Task: estimate the r2SCAN+U+rVV10 result for TlMoHBr₆ (C2).
Answer: Tl spin moment magnitude (with SOC) 0.19 μB and Mo spin moment magnitude (with SOC) 2.20 μB